hexagonal Zr6NiAs2 (P-62m, No. 189) by r2SCAN => electrons per atom (filled shells, Zr 4d) 3.1, band centre from the Fermi level (filled shells, Zr 4d) -1.74 eV, electrons per atom (filled shells, Ni 3d) 8.7, band centre from the Fermi level (filled shells, Ni 3d) -2.65 eV, electrons per atom (filled shells, As 4s) 1.5, band centre from the Fermi level (filled shells, As 4s) -11.62 eV
Ni3C (R-3c) by r2SCAN => colour CIELAB (L*) 75, colour CIELAB (a*) 2, colour CIELAB (b*) 6, colour CIELAB (C*) 6
orthorhombic Sc3ZrPt2 (Pmc21, No. 26) by r2SCAN => reflectance (450 nm) 41 %, reflectance (550 nm) 48 %, reflectance (633 nm) 51 %, reflectance (650 nm) 51 %
rhombohedral LaCo3 (R-3m, No. 166) by r2SCAN => unscreened plasma energy of free electrons 3.09 eV, least unscreened plasma energy over polarisations 1.83 eV, lowest plasmon 9.20 eV, sunlight absorbed by an opaque piece 43 %, daylight through a 10 nm film 18 %, width of hyperbolic range 0.00 eV